Calculated properties

At the rev-vdW-DF2 level, N2H4 adsorbed on a Ru(10-15) slab already carrying 1.2 chd per nm² (1.69 nm² cell, chd: 1,3-cyclohexadiene) shows a minimum bond length from adsorbed-species nitrogen to surface ruthenium of 2.21 Å, a nitrogen–hydrogen bond length in the adsorbate of 1.03 Å and an intramolecular N–N bond length of the adsorbed species of 1.47 Å.